According to rev-vdW-DF2, the reaction Ru(acac)2(CO)2* → Ru(acac)(CO)2* + acac* on Ru(10-15) (acac: acetylacetonate) (remark: DFT didn't follow the whole path) has a Ru-O separation at the saddle point for the dissociating bond of 2.29 Å, an absolute value of the transition-state imaginary frequency, frozen slab of 31 cm-1, a Bader charge on the adsorbate in the transition state (net) of -1.41 e and a zero-point energy correction to the forward activation energy of 0.00 eV.